Calculated properties

HSE06 run on V_O–N complex near the a-Al2O3/a-InGa3Zn2O8 interface, 5.2 Å from interface 1 on the amorphous Al2O3 side (remark: one site in one model; this method missed its lab check) finished: isotropic N-14 hyperfine coupling of the atom with the most spin (charge state +2) = 26.3 MHz
HSE06 run on Si2=N• dangling bond near the Si3N4/Si(111) interface, 0.8 Å from interface 1 on the amorphous Si3N4 side (remark: one site in one model; this method missed its lab check) finished: isotropic N-14 hyperfine coupling of the atom with the most spin (charge state 0) = 11.9 MHz